Simulation summary

Li7MgCu4Ge3Si [P-43m] | r2SCAN+rVV10 | net magnetization 0.00 μB per atom
LiAl (lithium aluminide) [No. 51] | r²SCAN | net magnetization 0.00 μB per atom
Sc$_2$CaSe$_4$ [No. 10] | r2SCAN+rVV10 | net magnetization 0.00 μB per atom
Cs$_2$GeO$_3$ (caesium metagermanate) [No. 173] | GGA-PBEsol | net magnetization 0.00 μB per atom